DFT results

r2SCAN+rVV10 predicts that Bi2Sn3Se3 (Pm-3m, cubic) has an E_form of -0.21 eV atom⁻¹.